DFT results

According to PBEsol ΔSCF on r²SCAN+rVV10 geometries, a surface Ru atom (bonded to 9 Ru, and to Mo of the adsorbate; level with the adsorbate-free surface's top heavy atom) beside the adsorbed product of the step MoCl4* → MoCl3* + Cl* (earlier: MoCl5 dissociates at its bond to Cl) on clean (0001) surface of ruthenium (surface concentration Γ = 0.99 nm⁻²) (remark: its lab check passed, but had no case like this; the product may have lower forms) has a Ru 3d5/2 binding energy (referenced to the Fermi level, calibrated to one measured line) of 280.00 eV and a ΔBE(Ru 3d5/2) vs. the substrate peak of 0.01 eV. At the PBEsol ΔSCF on r²SCAN+rVV10 geometries level, a surface Ru atom (bonded to H, 6 Al and 4 Ru, and to 2 C of the adsorbate; 0.2 Å above the adsorbate-free surface's top heavy atom) beside reacted ZnEt2 (split into C2H5Zn (on Ru) and C2H5 (on Ru)) on clean (110)-oriented RuAl surface (surface concentration Γ = 1.00 nm⁻²) (remark: its lab check passed, but had no case like this; its calibration, in a metal, may not carry over; other products may be lower) shows a Ru 3d5/2 binding energy (referenced to the Fermi level, calibrated to one measured line) of 279.14 eV.